Calculated properties

a free-standing (101) film of 6 cation layers cut from tetragonal (P42/nmc) Hf0.5Zr0.5O2, indexed on a 3.6 × 3.6 × 5.2 Å cell, Hf and Zr in alternate planes, with 2 H2O taken up on each face, doped with 2 N for O and 1 O vacancy per 45 Å² cell, dopants in the middle layers
functional: PBEsol on r²SCAN+rVV10 geometries
remark: not checked against measurements
N dopant formation energy with NH3 as the source and H2O as the sink: 2.402 eV per N

GaN(10-10) with OH singly capping each uppermost Ga and H singly capping each uppermost N, 1.0 OH per nm² of which are substituted by Br, lateral cell area of 0.99 nm²
functional: r²SCAN+rVV10
remark: from a provisional projection
avg. ICOHP (Ga–N back bonds, intact), before modification, surface Ga binding 1 added Br: -5.52 eV
ICOHP_avg,after of retained Ga–N back bonds for surface Ga coordinated by 1 added Br: -5.59 eV

reaction intermediate for Ge–Si bond cleavage by OH⁻ in the SiGe cluster model GeH2(SiH3)-SiH3 in aqueous solution, 4 further explicit waters, etchant at 1 mol/L, direct path with no adduct; at this point: with the bond broken and a new group on the center
functional: B3LYP-D4/C-PCM
interatomic distance r(Ge-Si) for the bond to the departing group: 4.191 Å
interatomic distance between Ge and O in the new bond: 1.840 Å
angle between the newly bound group and the leaving group at the reaction center: 50 degrees

La at the Σ3 (111)[1-10] symmetric tilt grain boundary in bcc Mo, substituting for Mo 1.9 Å from the boundary plane, one solute atom per 0.69 nm²
functional: DFT (r2SCAN)
remark: this method missed its lab check
ΔE_seg (bulk Mo substitutional reference, negative = exothermic segregation): -2.06 eV